| formula | case | method | remark | rigid-host harmonic frequency ω of guest mode 7 (in descending order of frequency) [cm⁻¹] | rigid-host harmonic frequency ω of guest mode 8 (in descending order of frequency) [cm⁻¹] | rigid-host harmonic frequency ω of guest mode 9 (in descending order of frequency) [cm⁻¹] |
|---|---|---|---|---|---|---|
| In2O3 in the amorphous state | one H2O molecule, at one cell's lowest site, centred 1.82 Å from the nearest atom of the undisturbed glass, closest contact H to O 1.30 Å, at rest | r2SCAN+rVV10 | a learned potential made the glass; for the intact gas, which may also react with the glass; a lower site may be missing | 520 | 480 | 340 |